r2SCAN gives KCs3H4S2Se2 (P1) a hole mass (harmonic mean over directions) of 1.141 m_e, a median energy of the optical transitions of 8.225 eV and an energy of mixing from Cs2H2SSe and K2H2SSe in the P-1 structure of 11.96 meV/atom.